Computed values

## MgCd3ZnTe5 (space group Cm), -2% biaxial strain in the (001) plane
PBEsol results
volume: 32.1 Å³ per atom

## ScGaAlN3 (space group P3m1)
LDA results
calculated smallest direct gap: 1.945 eV